First-principles data

Q: What does DFT (PBEsol) give for Ge3C5 [No. 215]?
A: The incompressibility is 222 GPa.

Q: What does DFT (PBEsol) give for yttrium trialuminide (YAl3) [No. 221] (on the lattice of YPt3)?
A: The incompressibility is 128 GPa.

Task: estimate the PET-OMAD-S (machine-learned potential) result for SnHgSeTe [No. 123].
Answer: incompressibility 53 GPa

Task: estimate the Stillinger-Weber (force field) result for HgZnS2 [P3m1].
Answer: incompressibility 87 GPa

Task: estimate the DFT (r2SCAN) result for B2NP [P3m1].
Answer: incompressibility 224 GPa

Task: estimate the DFT (r2SCAN) result for ScGa2Al3N6 [No. 156].
Answer: incompressibility 191 GPa

Q: What does GFN1-xTB (tight binding) give for wurtzite BP [P63mc]?
A: The incompressibility is 163 GPa.
In experiments on BP (cubic, F-43m), the bulk modulus is 165 GPa.

Task: estimate the SevenNet-0 (machine-learned potential) result for ordered Rb0.5K0.5AlH4 [No. 65] (remark: doubtful).
Answer: incompressibility 29 GPa